WCr4 (I4/m), neutral O interstitial, 25-atom cell by DFT-PBEsol => density of states N(E) averaged over approximately EF ± 0.4 eV 0.873 states/eV per atom
V5Ga2Si (I4/mcm), Al substituting for Ga, 25% Al by WC => density of states N(E) averaged over approximately EF ± 0.4 eV 0.636 states/eV per atom
tetragonal La2AuSb4 (lanthanum gold antimonide) (P-4m2) by HSE12s => density of states N(E) averaged over approximately EF ± 0.4 eV 0.346 states/eV per atom
rhombohedral Sc4IrNi2Cu intermetallic (R-3m), substitutional Fe on the Ni site, Fe doping level: 25% by DFT (LDA) => density of states N(E) averaged over approximately EF ± 0.4 eV 0.653 states/eV per atom
cubic VRuRhZn intermetallic (F-43m), substitutional Mo on the vanadium site, substitution level 1/8 by DFT-PBEsol => density of states N(E) averaged over approximately EF ± 0.4 eV 0.668 states/eV per atom
trigonal Zr6AuBi2 intermetallic (P31m), substitutional Hf on the Zr site (11-fold site), substitution level 1/18 by OFR2 => density of states N(E) averaged over approximately EF ± 0.4 eV 0.723 states/eV per atom
monoclinic La4GaSb (lanthanum gallium antimonide) (C2/c), neutral antisite La on the Sb sublattice, supercell size: 24 atoms by r²SCAN+D4 => density of states N(E) averaged over approximately EF ± 0.4 eV 1.040 states/eV per atom
Zr2PbO2 (I4/mmm), neutral Pb vacancy, 25-atom cell by DFT-HSE06 => density of states N(E) averaged over approximately EF ± 0.4 eV 0.349 states/eV per atom
tetragonal Sr2IrCu3Ga4 intermetallic (P-4m2) by DFT-HSE06 => density of states N(E) averaged over approximately EF ± 0.4 eV 0.399 states/eV per atom
Nb8As3P5 (Pmm2), Ta substituting for Nb (site 8 of 8), 12.5% Ta by r²SCAN-L => density of states N(E) averaged over approximately EF ± 0.4 eV 0.273 states/eV per atom
tetragonal Ca2Pt4SnSi3 (calcium platinum tin silicide) (P-4m2), neutral missing Ca atom, supercell size: 30 atoms by BLYP => density of states N(E) averaged over approximately EF ± 0.4 eV 0.462 states/eV per atom
orthorhombic Ba2F5 (barium fluoride) (Ibam), substitutional Cl on the F site (site 2 of 3), Cl doping level: 5% by DFT-PBEsol => density of states N(E) averaged over approximately EF ± 0.4 eV 0.553 states/eV per atom
hexagonal SrPdAu4 intermetallic (P-6m2), substitutional Hf on the Sr site, substitution level 1/6 by SG4 => density of states N(E) averaged over approximately EF ± 0.4 eV 0.381 states/eV per atom
trigonal Pt7Ni2 intermetallic (P-31m), substitutional Fe on the Ni site, substitution level 1/6 by DFT-r2SCAN => density of states N(E) averaged over approximately EF ± 0.4 eV 0.865 states/eV per atom, spin polarization ratio near the Fermi energy -28.40 %, net spin magnetisation per cell 15.76 Bohr magnetons, maximum local spin moment 3.575 Bohr magnetons
orthorhombic ZrGe (zirconium germanide) (Cmcm) by DFT-HSE06 => density of states N(E) averaged over approximately EF ± 0.4 eV 0.307 states/eV per atom
rhombohedral Ag2GaAl4 intermetallic (R-3m), substitutional Pb on the Ag site, substitution level 1/8 by DFT-HSE06 => density of states N(E) averaged over approximately EF ± 0.4 eV 0.279 states/eV per atom